{"compound": "low-density amorphous InGaZnO4 (4.75 g/cm³)", "system": "Zn atom (neighbours O at 1.90, 1.91 and 1.97 Å; H at 1.78 Å; nearest metal Zn at 2.78 Å; 1.78 Å from the defect) at an O vacancy holding one H (charge +1; as H on metal; the missing O was bonded to 1 In and 3 Zn; nearest metals Zn at 1.9 Å, In at 1.9 Å, Zn at 2.0 Å, Zn at 3.1 Å and Zn at 3.2 Å)", "method": "r²SCAN ΔSCF", "remark": "not checked against measurements; a learned potential made the glass; without the cell's charged background, about 0.2 eV higher per unit of positive charge", "core-electron binding energy shift ΔCEBE of Zn 2p from the Zn mean in the defect-free film [eV]": -0.02}